DFT results

formula & system & theory & remark & most stable defect charge state with the Fermi energy at the amorphous Si$_3$N$_4$ valence-band edge [e] & thermodynamically stable charge state for E$_F$ at the a-Si$_3$N$_4$ CBM [e] \\
\hline
interstitial silicon near the interface of SiO$_2$ on Si$_3$N$_4$ & 6.6 Å into the amorphous Si3N4 from interface 2, bonded to 4 N at charge +4, bonded to 1 H + 2 N + 1 Si at charge -2 & HISS & one site in one model; shallow levels aren't counted; includes a wider rearrangement of the stack; the defect moves or rebonds away from this site & 4 & -2 \\